| Crystal | Symmetry | System | Theory | Remark | Result | experimental value |
|---|---|---|---|---|---|---|
| ZnSnPbS3 | I4mm | - | r²SCAN+SOC | - | heat of formation -0.52 eV/atom | - |
| Pb4CdS5 | I4 | - | PET-OMAD-S (machine-learned potential) | without LO-TO splitting | highest phonon wavenumber at q = 0 (without LO–TO splitting) 220 cm⁻¹ | - |
| Ga4InP5 | Cm | - | MACE-MPA-0 (machine-learned potential) | without LO-TO splitting | highest phonon wavenumber at q = 0 (without LO–TO splitting) 356 cm⁻¹ | - |
| Hg2Mg2Sr | I4/mmm | - | HISS | - | V/N 27.0 Å3/atom | - |
| α-SrSiO3 | C2/c | +1.2% uniaxial deformation along [010] | DFT-PBEsol | - | me* 0.45 m_e | - |
| Ni2Fe2CoMn | P2/m | - | BLYP | - | electronic DOS in a window of about ±0.2 eV centered on the Fermi energy 1.261 states/eV per atom; degree of spin polarisation around EF 33.19 %; largest atomic spin magnetic moment 2.161 μ_B | - |
| BaTeH6 | C2 | - | RPA@r²SCAN | doubtful: it includes the strain energy of another functional's geometry | heat of formation 0.22 eV/atom | - |
| tetragonal BiOBr | P4/nmm | - | MN15 | - | theoretical bandgap energy 4.69 eV | band gap = 2.8 eV |